According to optB88-vdW//rev-vdW-DF2, AlH(CH3)2 coadsorbed with a pre-existing acetylacetonate adlayer (2.5 acac per nm²) on an Al/Sc-terminated Al3Sc(111) slab (2.03 nm² cell, acac: acetylacetonate) (remark: the same calculation in rev-vdW-DF2 missed its lab check on clean surfaces; an adsorbed state may be short-lived; the clean surface's cell may differ in width) has an adsorption energy relative to that on the clean surface (positive = destabilized) of 0.15 eV.
According to rev-vdW-DF2, CH3O* on Rh(111) at an acac precoverage of 1.9 nm⁻² (1.57 nm² cell, acac: acetylacetonate) (remark: this method missed its lab check on clean surfaces) has a formation energy E_f with respect to gaseous CH4, H2O and H2 of 0.82 eV.